First-principles data

BaLa4Ti4O15 (space group P3c1) was studied in r2SCAN, where its magnetization M equals 0.0 μB per atom. Within r2SCAN, the strontium lanthanum oxide Sr2La2O5 (space group Cmcm, no. 63) is found to have a computed smallest direct band-gap energy E_g,dir of 3.62 eV. Li5Ba3Cu2 intermetallic (space group P4/mbm, no. 127) was studied in r2SCAN, where its shear elastic modulus equals 9 GPa and its modulus of elasticity in tension equals 23 GPa. Within HSEsol, Tl2SeCl4 (space group P4/mmm) is found to have a computed band gap of 2.7 eV. The (001) surface of strontium thulium tantalum oxide Sr2TmTaO6 (space group P21/c, no. 14) was studied in r2SCAN, where its specific surface energy equals 1.2 J/m^2. Within r2SCAN, ordered Mg0.6Hg0.4Se (space group I-4m2, no. 119) is found to have a largest squared coupling factor of the longitudinal thickness mode of 1.0 %, a d_33,max of 6.1 pC/N, an e_33,max of 0.29 C/m2, a maximum effective transverse piezoelectric coefficient e31,f of 0.27 C/m2, a maximum longitudinal piezoelectric voltage coefficient of 57.6 mV m/N and a maximum piezoelectric energy-harvesting FOM (e31,f)²/(ε_0ε_r) of 0.8 GPa. Within r2SCAN+rVV10, the calcium bismuth oxide Ca7Bi3O2 (space group Cmmm, no. 65) is found to have a ΔE_f of -1.7 eV per atom. C2 N2 S2 Zn1 (space group C2/m, no. 12) was studied in HSE06, where its computed band gap equals 4.5 eV.